- one Sn atom on suspended single-layer 1H-MoS2 with one O substituting for S on the upper side: r2SCAN+rVV10 (remark: this method missed its lab check) Eb at the lowest-energy site, relative to the free atom (positive = bound) 1.37 eV, energy of the transition state for crossing the sheet, with the free atom as zero 4.57 eV, energy at the most stable site relative to bulk Sn 2.02 eV, transition-state energy for passing through the sheet, relative to bulk Sn 7.96 eV, relative energy of the deepest site (zero: adatom on pristine sheet) -0.18 eV, transition-state energy for passing through the sheet, relative to an adatom on the pristine sheet 5.75 eV
- bare wurtzite ZnO(10-10), Cl atom (bonded to 2 Zn of the surface; one of 2 alike) of the adsorbed product of the step HfCl3* → HfCl2* + Cl* (earlier: HfCl4 dissociates at its bond to Cl), coverage 0.75 per nm²: r2SCAN on r2SCAN+rVV10 geometries (remark: the product may have lower forms) Cl Bader charge (ground state) -0.60 e, QTAIM charge of Cl in the presence of the core hole, including the hole's charge 0.06 e, Bader electron gain ΔN of the adsorbate in response to core ionization (overestimates the transferred charge) 0.27, initial-state Cl 2p3/2 CLS range over like atoms (max − min) 0.20 eV
- RuTi in Pm-3m, Al migration by the vacancy mechanism, on Ti's site, paired with a vacancy of Ti: r2SCAN meta-GGA (remark: this method missed its lab check; an upper bound) activation energy of diffusion at a fixed vacancy concentration 2.86 eV
- the reaction CNH* → CN* + H* on Mo/Si-terminated tetragonal MoSi2(110): r2SCAN+rVV10//rev-vdW-DF2 (remark: not checked against measurements) reaction energy for separately adsorbed reactants and products 0.38 eV